DFT results

With DFT (PBEsol), we obtain for NaAsTe2 (R-3m) (remark: without LO-TO splitting) a highest Γ-point phonon frequency of 194 1/cm.
With DFT (PBEsol), we obtain for HfSnS4 (I-4) (remark: without LO-TO splitting) a highest Γ-point phonon frequency of 375 1/cm.
With r2SCAN meta-GGA, we obtain for Ba3SrMg2S6 (Cm) (remark: without LO-TO splitting) a highest Γ-point phonon frequency of 312 1/cm.
With DFT (PBEsol), we obtain for RbZnSb (P-6m2) (remark: without LO-TO splitting) a highest Γ-point phonon frequency of 205 1/cm.